Q: What does PBEsol give for rock-salt ScN?
A: The density of states within about 0.4 eV of the Fermi level is 0.041 states/eV per atom.

Task: estimate the PBEsol result for B2 MgAg [Pm-3m, no. 221].
Answer: density of states within about 0.4 eV of the Fermi level 0.284 states/eV per atom

Task: estimate the LAK result for hcp Li [P63/mmc, no. 194].
Answer: density of states within about 0.4 eV of the Fermi level 0.421 states/eV per atom

Task: estimate the PBEsol result for Si4GeC3 [P-43m, no. 215] (remark: doubtful).
Answer: density of states within about 0.4 eV of the Fermi level 0.127 states/eV per atom